{"formula": "Hf4NbS8Te2", "sg": "P3m1", "case": "+2% axial strain along [11-20] at fixed cross-section", "xc": "rVV10", "density of states N(E) averaged over approximately EF ± 0.4 eV [states/eV per atom]": 0.327, "energy difference ΔE with respect to the unstrained lattice [meV per atom]": 3.367, "uniaxial stress (+ tensile, − compressive) [GPa]": 2.214}
{"formula": "ordered InP0.25As0.75", "sg": "Amm2", "xc": "DFT (r2SCAN)", "Voigt–Reuss–Hill shear modulus [GPa]": 30.28, "VRH-averaged elastic modulus E [GPa]": 77.83, "VRH Poisson's ratio": 0.285, "empirically estimated Vickers hardness [GPa]": 4.573, "polycrystalline P-wave velocity [km s⁻¹]": 4.342}
{"formula": "PbLaFeSnO6", "sg": "Pc", "xc": "hybrid DFT (HSE06)", "remark": "not the ground state", "K0 [GPa]": 170}
{"formula": "ordered Hf0.8Zr0.2S1.6Te0.4", "sg": "C2/m", "xc": "r2SCAN+D3(BJ)", "volume per atom [Å³ per atom]": 24.8}
{"formula": "C4H9NO4Se", "sg": "Pc", "case": "at 1.5 GPa", "xc": "r2SCAN+D3(BJ)", "unit-cell edge length a [Å]": 6.790, "unit-cell parameter b [Å]": 4.774, "unit-cell parameter c [Å]": 11.86, "mass per unit volume [g cm⁻³]": 2.081, "mean NN distance [Å]": 1.152, "minimum distance from Se to its nearest neighbors [Å]": 1.935}
{"formula": "NpPd2Si2", "sg": "I4/mmm", "case": "(110) plane strained biaxially by +2.4%", "xc": "DFT (r2SCAN)", "remark": "not the ground state", "volume per atom [Å³ per atom]": 17.7}
{"formula": "ScNi4Zn", "sg": "F-43m", "case": "-0.75% biaxial strain in the (001) plane", "xc": "DFT (r2SCAN)", "density of states N(E) averaged over approximately EF ± 0.2 eV [states/eV per atom]": 0.577, "energy difference ΔE with respect to the unstrained lattice [meV per atom]": 1.125, "⟨σ∥⟩ (tension positive) [GPa]": -1.971}
{"formula": "CrIr3Ru2", "sg": "Amm2", "case": "-1.5% uniaxial strain along [010]", "xc": "DFT (PBEsol)", "density of states N(E) averaged over approximately EF ± 0.2 eV [states/eV per atom]": 0.748, "energy difference ΔE with respect to the unstrained lattice [meV per atom]": 5.996, "uniaxial stress (+ tensile, − compressive) [GPa]": -9.504}
{"formula": "ordered ScTe0.75Se0.25", "sg": "Cmmm", "xc": "WC", "density of states N(E) averaged over approximately EF ± 0.4 eV [states/eV per atom]": 0.647}
{"formula": "Li5PSe", "sg": "P4/mmm", "xc": "DFT (r2SCAN)", "stiffness matrix element C33 [GPa]": 68.28, "stiffness matrix element C44 [GPa]": 47.78, "VRH Poisson's ratio": 0.155, "polycrystalline P-wave velocity [km s⁻¹]": 6.223, "polycrystalline transverse sound velocity [km s⁻¹]": 3.976, "ΘD (elastic) [K]": 523.4}
{"formula": "SrIn2O4", "sg": "Ama2", "case": "-0.75% biaxial strain in the (001) plane", "xc": "DFT (r2SCAN)", "hole effective mass (harmonic mean over directions) [mₑ]": 1.243, "energy difference ΔE with respect to the unstrained lattice [meV per atom]": 0.895, "⟨σ∥⟩ (tension positive) [GPa]": -0.881}
{"formula": "K2CuAgHf2O6", "sg": "Amm2", "xc": "DFT (PBEsol)", "median optical transition energy [eV]": 6.934}
{"formula": "GeF4", "sg": "I-43m", "case": "at 3 GPa", "xc": "AK13", "theoretical bandgap energy [eV]": 7.25}
{"formula": "Pt4Ni2Pd3", "sg": "Immm", "xc": "MACE-MPA-0 (machine-learned potential)", "volume per atom [Å³ per atom]": 14.6}
{"formula": "calcium scandate", "sg": "Pnma", "case": "at 20 GPa", "xc": "hybrid DFT (HSE06)", "theoretical bandgap energy [eV]": 5.15}
{"formula": "InGa5Al2As8", "sg": "C2", "case": "at 1.5 GPa", "xc": "DSH", "theoretical bandgap energy [eV]": 1.78}